Simulation summary

r2SCAN+rVV10 run on Sn2InSb (No. 160), (01-12) surface finished: specific surface energy = 0.67 J/m²